Computed values

| Compound | Space group | System | Theory | Density of states within about 0.2 eV of the Fermi energy [states/eV per atom] |
|---|---|---|---|---|
| (100)-oriented ScZr$_7$ surface | Immm, no. 71 | 7.8 Å film | r2SCAN | 1.164 |